First-principles data

the reaction NHN* → N2* + H* on Rh(111) by harmonic transition-state theory on RPBE//rev-vdW-DF2 (remark: the saddle is mainly another motion than the bond's breaking) => log10 of the forward rate constant in s⁻¹ (200 °C) 8.9, log10 of the forward rate constant in s⁻¹ (300 °C) 9.8, log10 of the forward rate constant in s⁻¹ (400 °C) 10.4, log10 of the backward rate constant in s⁻¹ (300 °C, per site at unit coverages) -3.1
reaction chain-C6* → CCCC* + C2* on Si-terminated tetragonal MoSi2(112), chain-C6: a chain of bare carbon atoms by harmonic transition-state theory on rev-vdW-DF2 (remark: this method missed its lab check on barriers) => log10 of the forward rate constant in s⁻¹ (200 °C) -10.6, log10 of the forward rate constant in s⁻¹ (300 °C) -6.3, log10 of the forward rate constant in s⁻¹ (400 °C) -3.2, log10 of the backward rate constant in s⁻¹ (300 °C, per site at unit coverages) 3.7
the reaction Ru(C2H5)Cp(CO)2* → Ru(CH3CH)Cp(CO)2* + H* on Ru(0001) precovered with 3.1 C2H5 per nm², 1.59 nm² cell by harmonic transition-state theory on r²SCAN+rVV10//rev-vdW-DF2 (remark: the same calculation in rev-vdW-DF2 missed its lab check on clean surfaces' barriers; the barrier may be too high, as the path starts above the reactants' lowest state; may be too fast, as any rise to the separated fragments isn't counted) => log10 of the forward rate constant in s⁻¹ (200 °C) 6.6, log10 of the forward rate constant in s⁻¹ (300 °C) 7.8, log10 of the forward rate constant in s⁻¹ (400 °C) 8.6, log10 of the reaction probability per collision from the gas (300 °C, if the layer doesn't block it) 0.0
the reaction CH2CHCH* → CHCHCH* + H* on Mo(110) by harmonic transition-state theory on rev-vdW-DF2 (remark: this method missed its lab check on barriers) => log10 of the forward rate constant in s⁻¹ (200 °C) 10.3, log10 of the forward rate constant in s⁻¹ (300 °C) 10.8, log10 of the forward rate constant in s⁻¹ (400 °C) 11.2, log10 of the backward rate constant in s⁻¹ (300 °C, per site at unit coverages) 5.6
CH2C(ads) → CHC(ads) + H(ads) on Ir(111) at an I precoverage of 3.9 nm⁻², A = 1.03 nm² by harmonic transition-state theory on RPBE//rev-vdW-DF2 => log10 of the forward rate constant in s⁻¹ (200 °C) -2.2, log10 of the forward rate constant in s⁻¹ (300 °C) 0.6, log10 of the forward rate constant in s⁻¹ (400 °C) 2.5, log10 of the backward rate constant in s⁻¹ (300 °C, per site at unit coverages) 7.6
the reaction Ti(CH3CH(CH3)O)2* → Ti(CH3CH(CH3)O)* + CH3CH(CH3)O* on Si-terminated C49-TiSi2(021) (axes a < c < b) by harmonic transition-state theory on RPBE//rev-vdW-DF2 (remark: the surface itself rearranges) => log10 of the forward rate constant in s⁻¹ (200 °C) 13.0, log10 of the forward rate constant in s⁻¹ (300 °C) 13.1, log10 of the forward rate constant in s⁻¹ (400 °C) 13.1
CH3C(CH2)CH3 transfer from adsorbed Ti(CH3C(CH2)CH3)I3 to the Al-terminated Al3Ti(110) surface to leave adsorbed TiI3 by harmonic transition-state theory on rev-vdW-DF2 (remark: this method missed its lab check on barriers; the saddle has no imaginary mode on a rigid slab) => log10 of the forward rate constant in s⁻¹ (200 °C) 10.3, log10 of the forward rate constant in s⁻¹ (300 °C) 10.8, log10 of the forward rate constant in s⁻¹ (400 °C) 11.2, log10 of the backward rate constant in s⁻¹ (300 °C, per site at unit coverages) 7.1
the reaction CH2OH* → CHOH* + H* on N/Ti-terminated TiN(100) by harmonic transition-state theory on r²SCAN+rVV10//rev-vdW-DF2 (remark: the same calculation in rev-vdW-DF2 missed its lab check on barriers) => log10 of the forward rate constant in s⁻¹ (200 °C) -5.8, log10 of the forward rate constant in s⁻¹ (300 °C) -2.6, log10 of the forward rate constant in s⁻¹ (400 °C) -0.4, log10 of the backward rate constant in s⁻¹ (300 °C, per site at unit coverages) 7.1